DFT results

LiPN2 (space group I-42d) by a model fitted to full electron-phonon transport (PBEsol, on bands fitted to HSE06's) => maximum n-type power factor (direction-averaged, from a model fitted to full matrix elements) 9.8 μW/(cm K²)